First-principles data

crystal  symmetry  system  method  density of states within about 0.4 eV of the Fermi level [states/eV per atom]  energy relative to the unstrained cell [meV/atom]  mean in-plane stress, positive in tension [GPa]
monoclinic Co$_{3}$Ni$_{3}$P$_{2}$As$_{4}$  Cm, #8  biaxially strained by +1.6% in the (010) plane  DFT (PBEsol)  0.481  4.382  3.406